First-principles data

- Ca4SbTe2Cl (I4/mmm, tetragonal): PET-MAD-S 1.6 (machine-learned potential) formation enthalpy -1.9 eV/atom
- AsSeCl (P21/m, monoclinic): rev-vdW-DF2 (remark: without LO-TO splitting) highest Γ-point phonon frequency 264 cm⁻¹
- lanthanum chromate(V) (I41/a, tetragonal): PBEsol Voigt-Reuss-Hill Poisson ratio ν_VRH 0.356, isotropic aggregate VP 5.987 km/s, polycrystalline shear wave velocity 2.831 km/s, Debye temperature derived from elastic moduli 402.6 K
- SnCd2ZnO4 (Imma): LDA DOS near EF (about ±0.4 eV) 0.060 states/eV per atom
- cadmium orthosilicate (I-42d, tetragonal): HSE06 formation enthalpy -1.9 eV/atom
- ScNi4Ga (Cmmm): BEEF-vdW formation enthalpy -0.4 eV/atom
- SnInZr4N2 (P-6m2, hexagonal): HSE06 C33 245.7 GPa, C44 94.00 GPa, Voigt-Reuss-Hill Poisson ratio ν_VRH 0.266, isotropic aggregate VP 5.849 km/s, polycrystalline shear wave velocity 3.301 km/s, Debye temperature derived from elastic moduli 423.6 K
- IrPbLiH6 (F-43m, cubic): LDA (remark: without LO-TO splitting) highest Γ-point phonon frequency 1983 cm⁻¹
- CdPb4STe4 (R-3m, rhombohedral): r2SCAN+SOC theoretical minimum vertical band gap 0.265 eV
- AlScSe2O6F2 (Pm, monoclinic): SevenNet-0 (machine-learned potential) volume per atom 13 Å³/atom
- In4S4TeSe (Imm2, orthorhombic), sheared by +3% between the [010] and [001] axes: PBEsol theoretical minimum vertical band gap 1.511 eV
- CdZnCaBa (F-43m, cubic), constrained to the BaCaZnIn lattice: optB88-vdW DOS near EF (about ±0.2 eV) 0.809 states/eV per atom, mean Fermi speed 4.004 10⁵ m/s
- SrMg3Ag2 (P6/mmm): PBEsol DOS near EF (about ±0.2 eV) 0.527 states/eV per atom, G_VRH 21.57 GPa, Young's modulus (Voigt–Reuss–Hill average) 55.70 GPa, C11 66.12 GPa, C12 25.89 GPa, C13 34.34 GPa
- CaNi3 (R-3m): HSE06 (remark: doubtful: the cells may be in different spin or electronic states, so their differences needn't come from the stated change) formation enthalpy 0.1 eV/atom
- Zn2ScPd2 (C2/m): MACE-MPA-0 (machine-learned potential) lowest zone-centre optic mode frequency (negative when imaginary) 73.54 cm⁻¹
- ZrHf2Se4S2 (Cm, monoclinic): r2SCAN+D3(BJ) (remark: doubtful: it includes the strain energy of another functional's geometry) formation enthalpy -1.6 eV/atom